We ran GGA-PBEsol on the (010) facet of La$_{2}$PtCuGe$_{4}$ [Amm2, orthorhombic] (t$_{film}$ = 4.3 Å) and found that its γ$_{surf}$ is 1.17 J/m². When the (001) facet of WRh$_{2}$ [I4$_{1}$/amd, tetragonal] (t$_{film}$ = 22.9 Å) is calculated with PET-MAD-S 1.6 (machine-learned potential), the γ$_{surf}$ is 3.59 J/m². We ran r²SCAN on the (10-11) surface of MgNi6Ge6 [P6/mmm] (7.6 Å film) and found that its γ$_{surf}$ is 1.14 J/m². We ran GGA-PBEsol on the (100) facet of ordered AlP$_{0.25}$As$_{0.5}$Sb$_{0.25}$ [I$\bar{4}$2m, tetragonal] (t$_{film}$ = 14.4 Å) and found that its γ$_{surf}$ is 1.09 J/m². When the (001) surface of Ir5Rh4 [I4/mmm] (7.6 Å film) is calculated with HSE (remark: doubtful: it includes the strain energy of another functional's geometry), the γ$_{surf}$ is 3.22 J/m². We ran r²SCAN on the (100) facet of ordered In$_{0.6}$Ga$_{0.4}$As$_{0.6}$Sb$_{0.4}$ [Imm2, orthorhombic] (t$_{film}$ = 4.3 Å) and found that its γ$_{surf}$ is 0.42 J/m². When the (100) facet of CaCu$_{2}$GeSe$_{4}$ [I$\bar{4}$2m, tetragonal] (t$_{film}$ = 6.1 Å) is calculated with DFT-LDA (remark: doubtful: it includes the strain energy of another functional's geometry), the γ$_{surf}$ is 0.80 J/m². When the (110) surface of ThCl4 [I41/a] (9.1 Å film) is calculated with HISS+SOC (remark: doubtful: it includes the strain energy of another functional's geometry), the γ$_{surf}$ is 0.18 J/m². We ran r²SCAN on the (110) facet of Mg$_{2}$Rh [I4/mmm, tetragonal] (t$_{film}$ = 8.9 Å) and found that its γ$_{surf}$ is 1.46 J/m². We ran vdW-DF2 on the (11-20) surface of Sc4Au2AgGa [R-3m] (11.9 Å film) (remark: doubtful: it includes the strain energy of another functional's geometry) and found that its γ$_{surf}$ is 0.89 J/m². When the (11$\bar{2}$0) facet of Co$_{5}$NiCu [R3m, rhombohedral] (t$_{film}$ = 4.9 Å) is calculated with GGA-PBEsol, the γ$_{surf}$ is 2.72 J/m². When the (100) surface of BaTiO3 [C2/m] (12.9 Å film) is calculated with HSE, the γ$_{surf}$ is 0.29 J/m².